DFT results

Crystal, Space group, System, Theory, Result
KU2S2F4, No. 139, -, r²SCAN, bulk modulus 78 GPa
TiP, No. 194, (10-11) slab, r²SCAN, surface energy 1.61 J/m²
Os2TaSi, No. 225, (110) slab, r²SCAN, surface energy 1.22 J/m²
half-Heusler ZrCoBi, -, -, r²SCAN, theoretical band gap 1.14 eV